* gaseous SiH3Ph, name: phenylsilane: binary-encounter-Bethe (BEB) theory on Hartree-Fock orbitals with an ωB97M-V threshold (remark: not checked against measurements) total electron-impact ionization cross section at 70 eV 16.5 Å², total electron-impact ionization cross section at 100 eV 15.9 Å², total electron-impact ionization cross section at 200 eV 12.4 Å², total electron-impact ionization cross section at 500 eV 7.17 Å², total electron-impact ionization cross section at 1000 eV 4.32 Å²
* gaseous SiEt(OMe)3, name: ethyltrimethoxysilane: binary-encounter-Bethe (BEB) theory on Hartree-Fock orbitals with an ωB97M-V threshold (remark: not checked against measurements) total electron-impact ionization cross section at 70 eV 20.1 Å², total electron-impact ionization cross section at 100 eV 20.1 Å², total electron-impact ionization cross section at 200 eV 16.5 Å², total electron-impact ionization cross section at 500 eV 9.91 Å², total electron-impact ionization cross section at 1000 eV 6.06 Å²
* gaseous SnH3, name: tin trihydride: binary-encounter-Bethe (BEB) theory on Hartree-Fock orbitals with an ωB97M-V threshold (remark: not checked against measurements) total electron-impact ionization cross section at 70 eV 5.56 Å², total electron-impact ionization cross section at 100 eV 5.01 Å², total electron-impact ionization cross section at 200 eV 3.56 Å², total electron-impact ionization cross section at 500 eV 1.91 Å², total electron-impact ionization cross section at 1000 eV 1.12 Å²
* gaseous GeMe3(SiCl3), name: trimethyl(trichlorosilyl)germane: binary-encounter-Bethe (BEB) theory on Hartree-Fock orbitals with an ωB97M-V threshold (remark: not checked against measurements) total electron-impact ionization cross section at 70 eV 23.4 Å², total electron-impact ionization cross section at 100 eV 22.5 Å², total electron-impact ionization cross section at 200 eV 17.4 Å², total electron-impact ionization cross section at 500 eV 9.94 Å², total electron-impact ionization cross section at 1000 eV 5.96 Å²